DFT results

Mg2Pt9Ga in P4/mmm, neutral Pt vacancy (site 2 of 4), 24-atom cell, from the pure elements; WC (remark: doubtful: it includes the strain energy of another functional's geometry); formation energy: 1.72 eV
Al$_3$As$_2$Sb in P1, neutral Al vacancy (site 3 of 6), 24-atom host supercell, chemical potentials taken from the elemental phases; SOGGA (remark: doubtful); formation energy: 2.84 eV
TiWCN in P3, neutral Ti vacancy (site 3 of 3), 36-atom cell, from the pure elements; HSE06 (remark: doubtful: it includes the strain energy of another functional's geometry); formation energy: 7.62 eV
Ta$_2$Ru in Cmcm, neutral Ru vacancy, Ru-rich environment, 36 atoms per supercell; PET-MAD-S 1.6 (machine-learned potential); formation energy: 2.84 eV
SrAg$_2$InGa in Imm2, neutral interstitial Ga, 25-atom host supercell, chemical potentials taken from the elemental phases; WC (remark: doubtful: it includes the strain energy of another functional's geometry); formation energy: 0.58 eV
InAl5N5P in Cm, neutral P-on-N antisite (site 4 of 5), 36-atom cell, from the pure elements; PBEsol; formation energy: 2.99 eV
Y$_2$ScGaN$_4$ in C2/m, neutral Sc-on-Ga antisite defect, 32-atom host supercell, chemical potentials taken from the elemental phases; PBEsol; formation energy: -4.02 eV
In$_5$AlAs$_6$ in P$\bar{1}$, neutral In vacancy (site 3 of 3), 36-atom host supercell, chemical potentials taken from the elemental phases; PBEsol; formation energy: 1.48 eV
HfZr$_2$N$_3$ in P$\bar{6}$m2, neutral interstitial N, 48-atom host supercell, chemical potentials taken from the elemental phases; HSE06 (remark: doubtful: it includes the strain energy of another functional's geometry); formation energy: 2.89 eV
MgTiPtPd in F$\bar{4}$3m, neutral Pt-on-Mg antisite defect, 32-atom host supercell, chemical potentials taken from the elemental phases; r²SCAN; formation energy: 0.31 eV
Mg5Zn2In in Fmmm, neutral Zn-on-In antisite, 32-atom cell, from the pure elements; vdW-DF (remark: doubtful: it includes the strain energy of another functional's geometry); formation energy: -0.40 eV
Ba$_2$AuO$_2$Br in R$\bar{3}$m, neutral Br vacancy, 24-atom host supercell, chemical potentials taken from the elemental phases; PBEsol; formation energy: 4.21 eV